First-principles data

r2SCAN meta-GGA predicts that BaN2Sr4Te2 (C2/m) (remark: without LO-TO splitting) has a top zone-centre optical mode of 444 1/cm.